Calculated properties

Task: estimate the HSE06 result for TlAuC4N4 (C2/m, monoclinic).
Answer: calculated band gap 5.07 eV

Q: What does r2SCAN+rVV10 give for Ruddlesden–Popper SnCs2I2Cl2 (I4/mmm, tetragonal)?
A: The density-of-states mass of the electrons is 0.76 mₑ, the electron mass in the lightest direction is 0.25 mₑ, the electron mass in the heaviest direction is 2.77 mₑ, the electrons' distance to the next band at their edge is 0.12 eV, the density-of-states mass of the holes is 0.85 mₑ and the hole mass in the lightest direction is 0.18 mₑ.

Q: What does r²SCAN give for Zr2N (I41/amd, tetragonal)?
A: The density is 6.62 g/cm³, the energy above competing phases is 5 meV/atom, the cohesive energy is 6.76 eV/atom and the states at Fermi level is 0.42 per eV per atom.

Q: What does DD-r2SCANH with spin-orbit coupling give for Be4IBrF6 (Cm, monoclinic)?
A: The calculated band gap is 8.11 eV.

Task: estimate the r²SCAN result for ferruccite (sodium tetrafluoroborate) (Cmcm, orthorhombic) (remark: without LO-TO splitting).
Answer: top optical phonon 1106 cm⁻¹

Q: What does PBEsol give for Cd5Mg2CaLi2 (P4/mmm, tetragonal) (wavelength: 300, thickness: 10)?
A: The yellowness b* is 4, the chroma C* is 4, the share of sunlight that a flat surface absorbs is 18 %, the transmittance of daylight through a film 10 nm thick is 30 %, the width of the hyperbolic range of photon energy is 0.00 eV and the contrast of the reflectance between polarisations at 300 nm is 2 points.

Q: What does r²SCAN give for BiCd2VO6 (Cmc21)?
A: The volume is 14.0 Å³ per atom.

Q: What does PBE give for Ta2SrKO6 (P4/mmm, tetragonal) (wavelength: 633, thickness: 10)?
A: The least plasma energy over polarisations is 3.74 eV, the width of the clear window above the lowest plasmon is 2.49 eV, the reflectance at 633 nm is 1 %, the plasmonic quality −ε1/ε2 at 633 nm is 0.00, the lightness L* is 18 and the redness a* is 5.

Task: estimate the r2SCAN, for one domain at 0 K result for vaterite calcium carbonate (Ama2 model).
Answer: size of the longitudinal piezoelectric coefficient d along c 13.7 pC/N

Q: What does r²SCAN give for CaLiSb2 (P4/nmm, tetragonal) (element: Sb)?
A: The mean screening shift of Sb 3d5/2 is -0.17 eV.

Q: What does r²SCAN give for bismuth oxide (R32, rhombohedral)?
A: The density is 8.23 g/cm³.
Experiment gives Bi2O3 (phase not stated) a density of 9.044 g/cm³ (from fused basic nitrate).

Task: estimate the r²SCAN result for Mg2RuH6 (C2/m).
Answer: density 3.56 g/cm³ and cohesive energy 3.04 eV/atom

Q: What does r2SCAN+D4 give for Sb3AsO2S4 (P21, monoclinic)?
A: The net moment is 0.00 μB per atom.

Task: estimate the r2SCAN+rVV10 result for Al2Ge2Te5 (P-3m1).
Answer: calculated band gap 0.48 eV

Task: estimate the r²SCAN result for GaRhO3 (P63/mmc).
Answer: density 7.05 g/cm³, energy above competing phases -12 meV/atom and cohesive energy 4.86 eV/atom

Task: estimate the G₀W₀@r2SCAN result for lithium cyanate (R3m, rhombohedral).
Answer: least direct gap by G0W0 from r2SCAN 8.54 eV and excess of the least direct gap over the band gap by G0W0 from r2SCAN 0.18 eV

Q: What does r2SCAN+rVV10 give for WOSCl (C2)?
A: The energy of formation is -1.45 eV per atom.

Task: estimate the r2SCAN+D4 result for Cd2LiBr2Cl3 (P3m1, trigonal).
Answer: volume 25.9 Å³ per atom

Q: What does r2SCAN, of the electrons alone, at long wavelengths give for 2H-NbLiSe2?
A: The refractive index is 3.569 and the birefringence is 1.223.

Task: estimate the r²SCAN result for SnHf2O5 (Amm2, orthorhombic).
Answer: volume 14.1 Å³ per atom

Task: estimate the r2SCAN+rVV10 with independent particles and HSE06's gap result for Ta2Hg3O2F8 (P-1, triclinic).
Answer: electronic permittivity by independent particles 4.56, spread of the onset of absorption between polarisations 1.77 eV, limiting solar efficiency of a film 500 nm thick 17.4 % and absorption coefficient at 589 nm 0.00 per μm

Q: What does r2SCAN+rVV10 give for In4Mg3Li4Cl14 (Cmmm, orthorhombic)?
A: The density is 3.14 g/cm³, the energy above competing phases is 36 meV/atom and the cohesive energy is 3.41 eV/atom.

Task: estimate the isotropic Eliashberg theory in PBEsol result for Ti2InN (P63/mmc).
Answer: superconducting temperature by isotropic Eliashberg theory 0.5 K
In experiments on it, the superconducting temperature is 7.3 K (Cr2AlC type, polycrystal, resistivity).

Q: What does Boltzmann equation in r2SCAN give for Al4CuSb3Te2 (I-4m2, tetragonal) (temperature: 300)?
A: The mean lattice thermal conductivity in r2SCAN at 300 K is 15.1 W/(m K).